DFT results

3R-S2W, nanosheet, 1 layer
functional: rev-vdW-DF2
remark: doubtful: it includes the strain energy of another functional's geometry
ΔEf: -0.9 eV/atom

rhombohedral EuGdO2 [#160]
functional: PBE
ΔEf: -2.7 eV/atom

monoclinic CdPbS3Sn [#6]
functional: LDA
remark: doubtful: it includes the strain energy of another functional's geometry
ΔEf: -0.5 eV/atom

chalcopyrite CuInSe2 [#122]
functional: r2SCAN
remark: doubtful: it includes the strain energy of another functional's geometry
ΔEf: -0.6 eV/atom
experiment: formation enthalpy -200 kJ/mol

rhombohedral BiSbSeTe2 [#160]
functional: revPBE+D3(BJ)
ΔEf: -0.3 eV/atom

tetragonal AgF6Li2 [#136]
functional: SevenNet-0 (machine-learned potential)
ΔEf: -1.8 eV/atom

monoclinic ordered Hf0.5Zr0.5NCl [#12]
functional: PET-OMat-S+D3(BJ) (machine-learned potential)
ΔEf: -2.1 eV/atom

tetragonal Pb3SeSn2Te4 [#107]
functional: r2SCAN
remark: doubtful: it includes the strain energy of another functional's geometry
ΔEf: -0.4 eV/atom

orthorhombic CoNiRu [#44]
functional: PBEsol
ΔEf: 0.1 eV/atom

cubic AgBa2Sb [#225]
functional: r2SCAN
remark: doubtful: it includes the strain energy of another functional's geometry
ΔEf: -0.8 eV/atom

Ni2CuSn [Ama2]
functional: r2SCAN
remark: doubtful: it includes the strain energy of another functional's geometry
ΔEf: -0.1 eV/atom

tetragonal InNa3 [#139]
functional: PBEsol
ΔEf: 0.0 eV/atom

monoclinic ordered In0.5Ga0.5S0.5Se0.5 [#6]
functional: MACE-MPA-0+D3(BJ) (machine-learned potential)
ΔEf: -0.6 eV/atom

tetragonal HfNbO8Zr2 [#121]
functional: PBE
ΔEf: -3.2 eV/atom

cubic AlLuMgY [#216]
functional: PBEsol
ΔEf: -0.3 eV/atom

cubic perovskite Br3CsSn
functional: r2SCAN
ΔEf: -1.5 eV/atom